* non-defective Al–O bond near the interface of amorphous Al2O3 on the SnO(001) surface, 1.5 Å into the amorphous Al2O3 from interface 1, total charge 0, reaction: Al-O + H2 → Al-H + H-O: HSE06+D3(BJ) + transition-state theory with a kT/h prefactor (remark: one path at one site in one model; not checked against measurements) base-10 logarithm of the zero-point-corrected forward rate in s⁻¹ at 125 °C 8.0, base-10 logarithm of the zero-point-corrected forward rate in s⁻¹ at 400 °C 10.2, log10(k_rev/s⁻¹) with zero-point energy correction at 125 °C 6.6, log10(k_rev/s⁻¹) with zero-point energy correction at 400 °C 9.4
* GaP, nearest-neighbor O_P–S_P pair, charge +1, spin 1/2, about Cs symmetry, nucleus: P with 4 Ga at 2.36 Å, 5.98 Å from the atom with the most spin, mean of 2 alike: HSE06 hybrid DFT (remark: this charge is never the stable one; the isotropic part lacks core polarization) eigenvalue of A(³¹P) closest to zero 37.2 MHz, ³¹P hyperfine parameter Ayy (principal value of intermediate magnitude) 38.2 MHz, largest-magnitude eigenvalue of A(³¹P) 54.0 MHz
* 4H-SiC in P63mc, nearest-neighbor Al_Si–Cl_C pair, lowest formation energy configuration for each q: DD-r2SCAN (remark: not checked against measurements) relaxation volume in charge state +1 with the Fermi level at the valence band maximum 13.7 Å3, relaxation volume (charge state +1, electron reservoir at the CBM) 14.2 Å3, dΔE_f/dε for (001) in-plane biaxial strain (positive in tension), q = +1, εF = 0 at the VBM -453 meV/%, minimum ∂E_form/∂ε over orientations, uniaxial tension along [100] with lateral relaxation, charge state +1, Fermi level at Ev -188 meV/%, upper limit over orientations of the formation energy vs. tensile strain slope, uniaxial stress along [100], charge +1, Fermi energy at the valence band edge -166 meV/%
* α-cristobalite SiO2(101) with 4.9 Cl per nm², one impact of a neutral 25 eV Ar atom, incident along the normal, on a line that passes 1.52 Å from Cl 1.5 Å above the top and 1.48 Å from Si 0.5 Å below the top, slab at 0 K: r2SCAN molecular dynamics (remark: not checked against measurements; one trajectory, not a mean) relaxed vertical depth of the Ar left in or on the host, below its highest atom, negative above 2.2 Å, distance from the Ar that stays to the nearest O atom (after relaxing) 2.64 Å, N_broken, slab bonds still broken between remaining atoms after relaxing 0.00
* BP on WSSe (Se-W-S from the bottom) in AbA Ba stacking, bottom-up stacking notation, uppercase anions, strained into a commensurate 1×1 cell: optB86b-vdW (remark: not checked against measurements; sensitive to the choice of valence shells) interlayer distance between facing atomic planes 3.452 Å
* the second transition state in the aqueous cleavage of the Si-Ge bond of SiH2(OH)-GeH3 (a cluster model of SiGe) by water (helped by H3PO4), 3 further explicit waters, etchant at 1 mol/L, direct path with no adduct; at this point: H transfer: B3LYP-D4/C-PCM Si-Ge bond distance (bond to the leaving group) 4.486 Å, imaginary frequency magnitude 690 cm-1
* second transition state in the aqueous cleavage of the Si-C bond of SiF3-CH2SiH3 (a cluster model of SiC or SiCO) by HF with H3O⁺, 3 further explicit waters, etchant at 1 mol/L, its parts already together, associative path; at this point: Si-C breaks and H transfer: ωB97M-V/SMD//B3LYP-D4 Wiberg bond index of the Si–C bond to the leaving group 0.58, IAO partial charge of the central Si 2.00 e, IAO charge on the leaving C -1.12 e
* gaseous GaMeI2, name: diiodo(methyl)gallium: binary-encounter-Bethe (BEB) theory on G0W0 levels//ωB97X-D3(BJ) (remark: not checked against measurements) total electron impact ionisation cross-section at 70 eV 17.0 Å², total electron impact ionisation cross-section at 100 eV 15.8 Å², total electron impact ionisation cross-section at 200 eV 11.9 Å², total electron impact ionisation cross-section at 500 eV 6.87 Å², total electron impact ionisation cross-section at 1000 eV 4.18 Å²
* the reaction Rh(Me-amd)(CO)2* → Rh(CO)2* + Me-amd* on Rh(111) precovered with 15.9 Zn per nm², 1.57 nm² cell, Me-amd: N,N'-dimethylacetamidinate: rev-vdW-DF2 (remark: this method missed its lab check on clean surfaces' barriers; the saddle is mainly another motion than the bond's breaking) energy barrier for the surface reaction from the adsorbed initial state 0.20 eV, saddle-point energy with respect to the gaseous reactant -1.12 eV, TS energy shift, covered minus clean surface, gas-referenced 2.17 eV
* H2O2-mediated oxidation of the silicon model compound Si(SiH3)3–H at the Si–H bond in aqueous solution, 3 extra explicit waters, c(etchant) = 1 mol/L, oxidation in one step: r2SCAN-D4/SMD//B3LYP-D4 (remark: this method missed its lab check; the change with temperature is unreliable; another saddle is lower in this method) decadic logarithm of the Eyring–Polanyi rate per bond in s⁻¹ at 80 °C with etchant at 1 mol dm⁻³ -4.1
* hydroxylated (0001) slab of wurtzite ZnO (bridging OH: 5.6 nm⁻²), I atom (bonded to Si) of intact adsorbed SiH2I2, adsorption density 0.92 nm⁻²: r2SCAN on r2SCAN+rVV10 geometries (remark: the slab has an unscreened polarization field; at best metastable, as a reacted form is lower; a bond of the surface opens) ground-state partial charge on I from Bader analysis -0.52 e, Bader charge on core-ionised I, counting the hole's positive charge 0.07 e, screening electrons gained by the adsorbate with the core hole (Bader count, which overstates charge transfer) 0.21
* Hf adatom on Ag(100): transition-state theory on RPBE with r2SCAN+rVV10's prefactor (remark: the same calculation in r2SCAN+rVV10 missed its lab check on barriers) hopping rate per path in the easiest direction at 25 °C 32 s⁻¹, hopping rate per path in the easiest direction at 100 °C 4700 s⁻¹, hopping rate per path in the easiest direction at 250 °C 1.4e+06 s⁻¹, hopping rate per path in the easiest direction at 400 °C 3.3e+07 s⁻¹